Task: estimate the HSE result for Ge on Si's site next to interstitial O in α-quartz SiO2 (P3221) (charge -1, spin 1/2, about C1 symmetry, nucleus: Si with 5 O at 1.64 to 1.79 Å, 1.7 Å from the atom with the most spin) (remark: the isotropic part lacks core polarization).
Answer: ²⁹Si isotropic hyperfine coupling constant 49.6 MHz and anisotropic ²⁹Si hyperfine constant b (A∥ = a + 2b) -1.51 MHz

Task: estimate the rev-vdW-DF2//PBE0-D3(BJ) result for the gas-phase reaction Zr(CH3O)(MeCp)2(CH3) → Zr(cyclo[C(CH2)CHCHCHCH])(MeCp)(CH3) + CH3OH (remark: not checked against measurements).
Answer: heat of reaction, ΔH, at 298 K 217.8 kJ mol⁻¹

Q: What does ωB97M-V//ωB97X-D3(BJ) give for gaseous MoH2 (name: molybdenum dihydride) (remark: not checked against measurements; spin-contaminated)?
A: The EA_vert is 0.40 eV.

Task: estimate the DD-PBE0 on HSE06 geometries result for a Sn-for-Si substitution in sinoite (disilicon dinitride oxide) (charge -1, spin 1/2, about C1 symmetry, nucleus: N with 2 Si at 1.66 Å and 1 Sn at 2.07 Å, 2.07 Å from the atom with the most spin) (remark: this charge is never the stable one).
Answer: ¹⁴N isotropic hyperfine coupling constant 55.0 MHz, ¹⁴N anisotropic hyperfine constant b (A∥ = a + 2b) 7.61 MHz, ¹⁴N nuclear quadrupole coupling constant -1.81 MHz and site spin magnetisation (Voronoi-cell integration) 0.157 electrons

Task: estimate the RPBE//r2SCAN+rVV10 result for the etch step *HfF2 + *O + HF(g) + HF(g) → *HfF2-F + *O-H + HF(g) (HF splitting its H-F bond over HfF2 and O, with a second HF as the proton's relay) on fluorinated monoclinic HfO2(001), with 7.6 bridging F per nm² (1.06 nm² supercell) (remark: not checked against measurements; no saddle was found; the barrier from the intact adsorbed state is unknown; the surface is metastable, as it has a lower form).
Answer: overall barrier including desorption (largest rise from any state to a later one) 0.33 eV

Task: estimate the r2SCAN+rVV10 result for one Ir atom on free-standing graphene with a divacancy whose 4 rim atoms are alternately substituted by N and O (remark: this method missed its lab check).
Answer: binding energy at the most stable site, relative to the free atom (positive = bound) 4.68 eV, most favorable site energy measured from bulk iridium 2.91 eV and ΔE_min (ref. adatom on pristine sheet) -3.49 eV

Q: What does optB88-vdW//rev-vdW-DF2 give for H loss from SiH2Cl2* to give SiHCl2* and H* on the Si-terminated (111) facet of CoSi2 already carrying 16.1 Si adatoms per nm² (supercell area of 1.12 nm²) (remark: the same calculation in rev-vdW-DF2 missed its lab check on clean surfaces' barriers)?
A: The activation energy from the adsorbed reactant is 0.69 eV, the reverse Ea relative to isolated adsorbed products is 1.50 eV and the transition-state energy relative to the gas-phase reactant is 0.28 eV.

Q: What does DD-PBE0 on r2SCAN+rVV10 geometries give for perovskite BaTiO3:Y,Nb (1 Y_Ti + 1 Nb_Ti per 8 f.u.) (lowest in energy of the arrangements tried, relaxed to σij = 0, Cm space group) (remark: not checked against measurements)?
A: The computed energy band gap is 3.83 eV.